Computed values

1. Ti(CH3CH(CH3)O)3 adsorbed on Si-terminated C49-TiSi2(021) (axes a < c < b): rev-vdW-DF2 nearest-neighbour Ti_ads–Si_surf distance 2.73 Å, shortest titanium-titanium bond from adsorbate to surface 2.84 Å, nearest-neighbour O_ads–Si_surf distance 1.80 Å, longest carbon-carbon bond length in the adsorbate 1.52 Å, maximum Ti-O bond length within the adsorbate 2.03 Å, maximum C-O bond length within the adsorbate 1.48 Å